Simulation summary

formula & system & method & remark & harmonic wavenumber [cm⁻¹] \\
\hline
cassiterite (tin dioxide) & aluminum–nitrogen complex (Al$_\text{Sn}$–N$_\text{O}$), charge +4, C1 symmetry, local vibrational mode: the 5th highest of 6 found about its light atoms & DFT-r2SCAN & its lab check passed, but had no case like this; the defect has a further local mode, which wasn't calculated; may lie within the host's longitudinal optical band & 793 \\
OH-terminated α-cristobalite SiO$_{2}$(101) with 4.9 single Si-OH groups per nm² & gain peak (mostly the O-H stretch of weakly hydrogen-bonded OH bonded to Si) in the infrared difference spectrum (after less before, reacting groups only, field normal to the surface, 20 cm-1 line width) of the step O-SiMe3* + SiCl4 → O-SiCl3* + SiMe3Cl (earlier: SiMe3(NMe2) binds at O-H and loses NMe2 as HNMe2), slab model with a cell area of 1.6 nm² & r2SCAN+rVV10 & such values missed their lab check in r2SCAN+rVV10; the product may have lower forms & 3749 \\